Computed values

Q: What does r²SCAN give for an In atom (with a share of the trapped electrons; neighbours O at 2.10, 2.17, 2.18, 2.23 and 2.38 Å; nearest metal Ga at 3.06 Å; 2.55 Å from the defect) at interstitial H (charge -1; as a hydroxyl; nearest metals Ga at 2.5 Å, In at 2.6 Å, Ga at 2.7 Å, In at 2.7 Å and In at 3.5 Å) in In-Ga-O in the amorphous phase (In:Ga at. ratio 1:2) (remark: a learned potential made the glass; metals trap two of the electrons, and in HSE06 such forms are almost never as stable as charge +1; includes a lasting rearrangement of the glass)?
A: The gain ΔN_s in sphere-integrated s-state occupation, referenced to the same atom in the defect-free system is 0.06.

Q: What does r²SCAN give for a Ga atom (with a share of the trapped electrons; neighbours O at 1.91, 1.93 and 1.94 Å; nearest metal Zn at 2.57 Å; 1.86 Å from the defect) at an O vacancy (charge 0; the missing O was bonded to 1 In, 2 Ga and 1 Zn; nearest metals Zn at 1.7 Å, Ga at 1.8 Å, Ga at 1.9 Å, In at 2.5 Å and Zn at 3.7 Å) in amorphous InGaZnO4 of low density (5.24 g/cm³) (remark: a learned potential made the glass)?
A: The gain ΔN_s in sphere-integrated s-state occupation, referenced to the same atom in the defect-free system is 0.12.

Task: estimate the r²SCAN result for an In atom (with a share of the trapped electrons; neighbours O at 2.14, 2.22, 2.23, 2.25 and 2.32 Å; nearest metal In at 2.94 Å; 2.48 Å from the defect) at interstitial H (charge -1; as a hydroxyl; nearest metals In at 2.5 Å, In at 2.5 Å, In at 2.6 Å, In at 2.8 Å and In at 2.8 Å) in a-In₂O₃ (remark: a learned potential made the glass; it may ionize in a larger cell; metals trap two of the electrons, and in HSE06 such forms are almost never as stable as charge +1; includes a lasting rearrangement of the glass).
Answer: gain ΔN_s in sphere-integrated s-state occupation, referenced to the same atom in the defect-free system 0.10

Q: What does r²SCAN give for a Zn atom (with a share of the trapped electrons; neighbours O at 1.89, 1.92 and 2.05 Å; nearest metal Zn at 2.77 Å; 2.34 Å from the defect) at interstitial H (charge -1; as a hydroxyl; nearest metals Zn at 2.3 Å, Zn at 2.3 Å, In at 2.5 Å, Zn at 2.6 Å and Zn at 2.6 Å) in In-Zn-O in the amorphous phase (In:Zn at. ratio 1:5) (remark: a learned potential made the glass; it may ionize in a larger cell; metals trap two of the electrons, and in HSE06 such forms are almost never as stable as charge +1; includes a lasting rearrangement of the glass)?
A: The gain ΔN_s in sphere-integrated s-state occupation, referenced to the same atom in the defect-free system is 0.05.

Task: estimate the r²SCAN result for an In atom (with a share of the trapped electrons; neighbours O at 2.10, 2.19, 2.20 and 2.37 Å; nearest metal In at 2.96 Å; 2.75 Å from the defect) at interstitial H (charge -1; as a hydroxyl; nearest metals In at 2.7 Å, In at 2.8 Å, In at 2.8 Å, Ga at 2.9 Å and Zn at 3.3 Å) in amorphous In-Ga-Zn oxide (In:Ga:Zn = 3:1:2) (remark: a learned potential made the glass; it may ionize in a larger cell; metals trap two of the electrons, and in HSE06 such forms are almost never as stable as charge +1).
Answer: gain ΔN_s in sphere-integrated s-state occupation, referenced to the same atom in the defect-free system 0.12

Q: What does r²SCAN give for a Ga atom (with a share of the trapped electrons; neighbours O at 1.84, 1.87 and 1.93 Å; nearest metal Ga at 2.37 Å; 5.21 Å from the defect) at an O vacancy holding one H (charge -1; as H on metal; the missing O was bonded to 1 Ga and 3 Zn; nearest metals Ga at 1.8 Å, Zn at 1.9 Å, Zn at 2.2 Å, Zn at 2.6 Å and Zn at 3.3 Å) in amorphous In-Ga-Zn oxide (In:Ga:Zn = 1:3:6) (remark: a learned potential made the glass; metals trap two of the electrons, and in HSE06 such forms are almost never as stable as charge +1)?
A: The gain ΔN_s in sphere-integrated s-state occupation, referenced to the same atom in the defect-free system is 0.07.

Q: What does r²SCAN give for an In atom (with a share of the trapped electrons; neighbours O at 2.22, 2.23 and 2.26 Å; nearest metal Ga at 2.85 Å; 4.18 Å from the defect) at interstitial H (charge -1; as a hydroxyl; nearest metals Ga at 2.5 Å, In at 2.7 Å, Ga at 3.2 Å, In at 3.2 Å and Ga at 3.5 Å) in amorphous phase of In-Ga-Zn-O with 2:2:1 cation stoichiometry (remark: a learned potential made the glass; it may ionize in a larger cell; metals trap two of the electrons, and in HSE06 such forms are almost never as stable as charge +1; includes a lasting rearrangement of the glass)?
A: The gain ΔN_s in sphere-integrated s-state occupation, referenced to the same atom in the defect-free system is 0.31.

Q: What does r²SCAN give for a Ga atom (with a share of the trapped electrons; neighbours O at 1.82, 1.88 and 1.91 Å; nearest metal Ga at 2.63 Å; 1.57 Å from the defect) at an O vacancy (charge 0; the missing O was bonded to 1 In and 2 Ga; nearest metals Ga at 1.6 Å, Ga at 1.7 Å, In at 2.0 Å, Ga at 3.0 Å and Ga at 3.3 Å) in amorphous phase of In-Ga-Zn-O with 1:4:1 cation stoichiometry (remark: a learned potential made the glass)?
A: The gain ΔN_s in sphere-integrated s-state occupation, referenced to the same atom in the defect-free system is 0.06.